Within r²SCAN, the (110) surface plane of tetragonal HfAu2 in I4/mmm (terminated by HfAu2 over HfAu2) is found to have a tensile surface stress averaged over directions of 3.5 N/m.

Within r²SCAN with HSE06 band edges, Be at the B position in rhombohedral CaGe(BO3)2 in R-3 (in the growth regime where the defect forms most readily) (remark: further charges may be stable) is found to have a formation energy with Fermi level in mid gap of 0.98 eV.

Within r²SCAN+rVV10, orthorhombic NbIrS4 in Pmn21 is found to have an exfoliation energy of 21.8 meV/Å², an exfoliation energy of 71 meV/atom, a layer ionisation energy of 6.13 eV and a layer electron affinity of 5.57 eV.

The F-H pair (F_i–H_i) in monoclinic HfO2 was studied in HSE06 (remark: F_i–H_i can rearrange into a lower defect; shallow levels aren't counted), where its highest stable charge equals 1 e and its lowest stable charge equals -2 e.

Within r²SCAN, the (010) surface plane of orthorhombic Zr3PdPt2In2Ga in Amm2 (terminated by ZrPdGa over In and, on the other side, terminated by In over Pt) is found to have a mean surface energy of 1.71 J/m² and a mean tensile surface stress averaged over directions of 1.9 N/m.

Within r²SCAN, the (010) surface plane of orthorhombic SrRh2O4 in Pmmn (terminated by half a plane of Sr over 2 O) is found to have a tensile surface stress averaged over directions of 0.0 N/m.

Within r²SCAN, the (20-1) surface plane of monoclinic Ca3Ag4In2 in C2/m (terminated by half a plane of Ca over In) is found to have a tensile surface stress averaged over directions of 0.8 N/m.

A F self-interstitial in monoclinic Ca5(BO3)3F in Cm was studied in r²SCAN with HSE06 band edges (remark: further charges may be stable), where its transition level above valence band (0/-1) equals 1.61 eV and its transition level below conduction band (0/-1) equals 4.44 eV.

Within r²SCAN with HSE06 band edges, a Zn monovacancy in cubic ZnRh2O4 in Fd-3m (in the growth regime where the defect forms most readily) is found to have a formation energy with Fermi level at valence band top (charge -2) of 4.06 eV.

Within r²SCAN, a neutral O monovacancy in monoclinic Rb2CdP2O7 in P21/c (4e site (0.24, 0.66, 0.18), under O-rich conditions) is found to have a unrelaxed formation energy of 5.55 eV and a change of net moment of 0.0 μB.

The Cl-Re pair (Cl_S–Re_Mo) in molybdenite (MoS2) in P63/mmc was studied in r²SCAN, where its transition level above valence band (+2/+1) equals -0.08 eV and its transition level above valence band (+1/0) equals 0.39 eV.

Within r²SCAN+rVV10 with HSE06 band edges, a S monovacancy in monoclinic BaSrTiS4 in P21/m (2e site at (0.92, 0.25, 0.64), most favorable growth conditions for the defect) (remark: further charges may be stable) is found to have a formation energy with Fermi level at valence band top (charge +2) of -1.99 eV, a formation energy with Fermi level at valence band top (charge +1) of 0.31 eV and a formation energy with Fermi level at valence band top (charge 0) of 3.41 eV.